Calculated properties

Formula; Case; Functional; Remark; Result
gaseous trifluoroiodomethane (CF3I); C atom (bonded to 3 F and I), free gas-phase molecule; r2SCAN on r2SCAN+rVV10 geometries; -; "net Bader charge of the carbon atom in the ground state 1.84 e; final-state Bader charge of C, including the core-hole charge 0.95 e"
OH-terminated amorphous SiO2 (4.1 OH nm⁻²); "reaction O-H* + RuCp2 → O-Ru(C5H5)* + CpH (RuCp2 = bis(cyclopentadienyl)ruthenium) at a full inhibitor layer of butylphosphonic acid (bound by BuPO3H2 + OH* → PC4H10O3* + H2O; 3.4 per nm²), less one molecule per cell,, in-plane cell area 1.45 nm²"; optB88-vdW//r2SCAN+rVV10; "not checked against measurements; one patch of a glass that a learned potential made; the slab has a lower form"; reaction energy from the separated reactants to the adsorbed products 0.31 eV
the reaction CH3C* → CH3* + C* on Ni-terminated δ-Ni2Si(100) (axes b < a < c); -; optB88-vdW//rev-vdW-DF2; not checked against measurements; reaction energy with each species adsorbed separately 0.75 eV
indium gallium oxide (amorphous, 1 In per 1 Ga); "In atom (neighbours O at 2.04, 2.06, 2.13, 2.18 and 2.27 Å; nearest metal Ga at 3.01 Å; 5.11 Å from the defect) at an O vacancy (charge +1; the missing O was bonded to 2 In and 1 Ga; nearest metals In at 2.0 Å, Ga at 3.1 Å, In at 3.1 Å, Ga at 3.2 Å and Ga at 3.2 Å)"; HSE06 on r2SCAN geometries; "not checked against measurements; a learned potential made the glass; this method's Ga and In couplings were 30 to 70% too small in two measured radicals; the isotropic part lacks core polarization; this form is never the stable one in HSE06"; "A_iso(¹¹⁵In) 113 MHz; ¹¹⁵In hyperfine coupling tensor principal component (smallest in magnitude) 110 MHz; second-strongest principal hyperfine coupling to the indium-115 nucleus 110 MHz; largest-magnitude principal value of the ¹¹⁵In hyperfine tensor 120 MHz"